the Ba-Sn compound BaSn (P63/mmc, hexagonal) was studied in TPSS (remark: doubtful: it includes the strain energy of another functional's geometry), where its formation energy equals -0.56 eV/atom.
Within PBEsol, KCoGaF6 (potassium cobalt gallium fluoride) (P312, trigonal) is found to have a formation energy of -2.37 eV/atom.
Within r2SCAN, the Mn-Ni-Ag compound MnNi12Ag3 (P4/mmm, tetragonal) (remark: doubtful: it includes the strain energy of another functional's geometry) is found to have a formation energy of 0.15 eV/atom.
Al3Te2Se2 (C2/m, monoclinic) was studied in r2SCAN, where its formation energy equals -0.56 eV/atom.
HfTaCSi (R3m, rhombohedral) was studied in r2SCAN, where its formation energy equals -0.58 eV/atom.
the Sc-Rh-Zn-Al compound Sc2Rh4ZnAl (R-3m, rhombohedral) was studied in PBEsol, where its formation energy equals -0.93 eV/atom.
the Ti-Nb-Ag-Cu compound Ti2Nb2AgCu5 (P4mm, tetragonal) was studied in WC (remark: doubtful: it includes the strain energy of another functional's geometry), where its formation energy equals 0.05 eV/atom.
Within PBEsol, In2B2P3As (P3m1, trigonal) (remark: doubtful: it relaxed to a cell whose proportions differ from the given one's by over 8%) is found to have a formation energy of 0.02 eV/atom.
GaAlAs2 (gallium aluminum arsenide) (Cm, monoclinic) was studied in LDA (remark: doubtful: it includes the strain energy of another functional's geometry), where its formation energy equals -0.40 eV/atom.
Within AM05, Sr4ZnO5 (strontium zinc oxide) (I4/m, tetragonal) (remark: doubtful: it includes the strain energy of another functional's geometry) is found to have a formation energy of -2.31 eV/atom.
Within PET-OMAD-S (machine-learned potential), the Ca-Ag compound Ca2Ag (I4/mcm, tetragonal) is found to have a formation energy of -0.22 eV/atom.
Mg2Ge5ZnO8 (P4mm) was studied in LDA (remark: doubtful: it includes the strain energy of another functional's geometry), where its formation energy equals -1.67 eV/atom.
Within PBEsol+D3(BJ), Al6BAs7 (R3m, rhombohedral) (remark: doubtful: it includes the strain energy of another functional's geometry) is found to have a formation energy of -0.24 eV/atom.
Within r2SCAN+rVV10, FeSn2C6P6 (P-31m) is found to have a formation energy of 1.08 eV/atom.
Within LDA, SnB2O3F2 (P31m, trigonal) is found to have a formation energy of -2.76 eV/atom.
MnCu4ZnAlGa (P4/mmm, tetragonal) was studied in MACE-MPA-0 (machine-learned potential), where its formation energy equals -0.10 eV/atom.